Calculations on La diffusion via vacancies in molybdenum (Im-3m) (on Mo's site, paired with a vacancy of Mo) with r²SCAN yield a Q_Bader(La), lowest-energy state of 0.68 e, a local magnetic moment on La in the most stable configuration of 0 μ_B, a defect-induced volume change upon relaxation, lowest-energy state of 3.4 Å^3 and a closest La-Mo contact in the lowest-energy structure of 2.77 angstrom. With r²SCAN, we obtain for La interstitial in a-Ta39Al14N47 (relaxed from the largest voids, mean over sites) (remark: a learned potential made the glass) a q_Bader(La) at the energy minimum of 1.63 e, an atoms-in-molecules (AIM) volume of La at its stable site of 18.0 Å^3, a m_La at the local minimum of 0 μ_B and a first-neighbour distance of the La atom at its local energy minimum of 2.43 angstrom. With r²SCAN, we obtain for La interstitial in a-Ru50Zr50 (relaxed from the largest voids, mean over sites) (remark: a learned potential made the glass) a q_Bader(La) at the energy minimum of 0.85 e, an atoms-in-molecules (AIM) volume of La at its stable site of 21.0 Å^3, a m_La at the local minimum of 0 μ_B and a first-neighbour distance of the La atom at its local energy minimum of 2.65 angstrom. Calculations on La interstitial in a-Zn2SiO4 (charge +3, mean over cells) with r²SCAN (remark: a learned potential made the glass) yield a Bader charge of La at the transition state of migration of 2.25 e, a M_tot at the migration TS of 0.0 μ_B, a distance from La to its nearest atom at the transition state of migration of 2.31 angstrom and a strain energy of the glass at the transition state of migration of 6.87 eV.